Calculated properties

| compound | symmetry | theory | result |
|---|---|---|---|
| Cu$_{2}$GaTe$_{2}$Se | Cc | r²SCAN+rVV10 | average Bader volume per Cu atom 15.9 Å3; average Bader volume per Ga atom 16.7 Å3; average Bader volume per Te atom 34.1 Å3; average Bader volume per Se atom 28.8 Å3 |
| Sr$_{4}$AgZn | P4/mmm | r2SCAN | average Bader volume per Sr atom 31.2 Å3; average Bader volume per Ag atom 50.0 Å3; average Bader volume per Zn atom 50.9 Å3 |
| Fe$_{6}$GaGe | P$\bar{6}$m2 | r2SCAN | average Bader volume per Fe atom 11.5 Å3; average Bader volume per Ga atom 13.4 Å3; average Bader volume per Ge atom 15.2 Å3 |
| Ni5Pt6 | P1 | r2SCAN | average Bader volume per Ni atom 10.4 Å3; average Bader volume per Pt atom 16.1 Å3 |
| mixed-valence perovskite CsAuI$_{3}$ | - | r²SCAN+rVV10 | average Bader volume per Cs atom 41.7 Å3; average Bader volume per Au atom 23.1 Å3; average Bader volume per I atom 45.9 Å3 |
| SrGe2As2 | R-3m | r²SCAN+rVV10 | average Bader volume per Sr atom 19.4 Å3; average Bader volume per Ge atom 19.8 Å3; average Bader volume per As atom 29.7 Å3 |
| Na$_{2}$NiInO$_{4}$ | P2/m | r²SCAN+U | average Bader volume per Na atom 7.7 Å3; average Bader volume per Ni atom 8.3 Å3; average Bader volume per In atom 11.5 Å3; average Bader volume per O atom 13.5 Å3 |
| C$_{12}$H$_{22}$BN | P2$_{1}$ | r²SCAN+rVV10 | average Bader volume per C atom 7.9 Å3; average Bader volume per H atom 7.1 Å3; average Bader volume per B atom 3.0 Å3; average Bader volume per N atom 8.2 Å3 |
| Li$_{2}$AgYBr$_{6}$ | C2 | r²SCAN+rVV10 | average Bader volume per Li atom 3.9 Å3; average Bader volume per Ag atom 19.7 Å3; average Bader volume per Y atom 14.6 Å3; average Bader volume per Br atom 36.9 Å3 |
| HfReSi | P$\bar{6}$2m | r2SCAN | average Bader volume per Hf atom 12.4 Å3; average Bader volume per Re atom 19.7 Å3; average Bader volume per Si atom 14.9 Å3 |
| La2NiHfS5 | Cmc21 | r2SCAN | average Bader volume per La atom 20.1 Å3; average Bader volume per Ni atom 12.4 Å3; average Bader volume per Hf atom 12.8 Å3; average Bader volume per S atom 24.1 Å3 |
| Tl$_{3}$GaBr$_{6}$ | Cmc2$_{1}$ | r²SCAN+rVV10 | average Bader volume per Tl atom 33.7 Å3; average Bader volume per Ga atom 12.7 Å3; average Bader volume per Br atom 40.0 Å3 |
| CrGeVO$_{6}$ | P4$_{2}$nm | r²SCAN+U | average Bader volume per Cr atom 7.5 Å3; average Bader volume per Ge atom 6.0 Å3; average Bader volume per V atom 6.2 Å3; average Bader volume per O atom 11.2 Å3 |
| NbNi$_{9}$Al$_{2}$ | P4/mmm | r2SCAN | average Bader volume per Nb atom 11.9 Å3; average Bader volume per Ni atom 12.6 Å3; average Bader volume per Al atom 5.2 Å3 |
| Mn$_{4}$Ir$_{2}$GaSi | P$\bar{4}$m2 | r2SCAN | average Bader volume per Mn atom 10.6 Å3; average Bader volume per Ir atom 19.8 Å3; average Bader volume per Ga atom 12.6 Å3; average Bader volume per Si atom 12.6 Å3 |
| HfV$_{2}$B$_{4}$ | Immm | r2SCAN | average Bader volume per Hf atom 10.6 Å3; average Bader volume per V atom 9.4 Å3; average Bader volume per B atom 9.2 Å3 |
| rutile-type zirconium dioxide | - | r2SCAN | average Bader volume per Zr atom 10.2 Å3; average Bader volume per O atom 14.2 Å3 |
| RhTi$_{5}$S$_{10}$ | P$\bar{1}$ | r2SCAN | average Bader volume per Rh atom 14.5 Å3; average Bader volume per Ti atom 8.8 Å3; average Bader volume per S atom 23.0 Å3 |
| MnP2O8 | C2/c | r²SCAN+U | average Bader volume per Mn atom 6.4 Å3; average Bader volume per P atom 2.8 Å3; average Bader volume per O atom 14.7 Å3 |
| FrY(SeO$_{4}$)$_{2}$ | P$\bar{3}$ | r2SCAN | average Bader volume per Fr atom 42.2 Å3; average Bader volume per Y atom 12.7 Å3; average Bader volume per Se atom 8.5 Å3; average Bader volume per O atom 18.7 Å3 |
| ScRu$_{4}$Ge$_{3}$ | I4/mmm | r2SCAN | average Bader volume per Sc atom 9.1 Å3; average Bader volume per Ru atom 16.2 Å3; average Bader volume per Ge atom 12.8 Å3 |
| MgCoRuO$_{6}$ | P$\bar{3}$1c | r²SCAN+U | average Bader volume per Mg atom 4.8 Å3; average Bader volume per Co atom 6.8 Å3; average Bader volume per Ru atom 8.9 Å3; average Bader volume per O atom 11.8 Å3 |
| ZrCu2Ge2 | I4/mmm | r2SCAN | average Bader volume per Zr atom 15.4 Å3; average Bader volume per Cu atom 12.8 Å3; average Bader volume per Ge atom 18.0 Å3 |
| Sr$_{2}$AgAu$_{6}$Si | C2/m | r2SCAN | average Bader volume per Sr atom 20.1 Å3; average Bader volume per Ag atom 21.1 Å3; average Bader volume per Au atom 26.4 Å3; average Bader volume per Si atom 12.6 Å3 |